* SiH2(a) → SiH(a) + H(a) on the Mo(110) facet: RPBE//rev-vdW-DF2 (remark: not checked against measurements) reaction energy for separately adsorbed reactants and products -0.37 eV